{"compound": "T′-Pr2CuO4", "space_group": "I4/mmm, No. 139", "system": "5 GPa", "method": "DFT-PBE", "change in volume [%]": -3.322}
{"compound": "InGa3Sb4", "space_group": "R3m", "system": "at 8 GPa", "method": "DFT-PBE", "change in volume [%]": -12.90}
{"compound": "rhombohedral BaAl2PbO6", "space_group": "R32, No. 155", "system": "3 GPa", "method": "DFT-PBE", "change in volume [%]": -2.005}
{"compound": "hexagonal TaPbSe2", "space_group": "P-6m2, No. 187", "system": "3 GPa", "method": "DFT-PBEsol", "change in volume [%]": -3.913}
{"compound": "BaAl2ZrO6", "space_group": "R32", "system": "at 4 GPa", "method": "DFT-PBEsol", "change in volume [%]": -2.170}
{"compound": "hexagonal Pt2Au2CdGe", "space_group": "P-6m2, No. 187", "system": "4.5 GPa", "method": "DFT-PBE", "change in volume [%]": -2.953}
{"compound": "trigonal AlBP2", "space_group": "P-3m1, No. 164", "system": "1.5 GPa", "method": "PBE+D3(BJ)", "change in volume [%]": -1.540}
{"compound": "rhombohedral ordered InGa0.5Al0.5O3", "space_group": "R3, No. 146", "system": "10 GPa", "method": "DFT-PBE", "change in volume [%]": -5.469}
{"compound": "rhombohedral TlBiSe2", "space_group": "R-3m, No. 166", "system": "3 GPa", "method": "DFT (r2SCAN)", "change in volume [%]": -6.262}
{"compound": "Ruddlesden-Popper Sr2TiO4", "space_group": "I4/mmm", "system": "at 6 GPa", "method": "DFT (r2SCAN)", "change in volume [%]": -3.849}
{"compound": "tetragonal ordered Zr0.5Ti0.5S2", "space_group": "P-4m2, No. 115", "system": "16 GPa", "method": "DFT (LDA)", "change in volume [%]": -11.00}
{"compound": "rhombohedral Li3Ni3AgO8", "space_group": "R-3m, No. 166", "system": "5 GPa", "method": "DFT-PBEsol", "change in volume [%]": -4.777}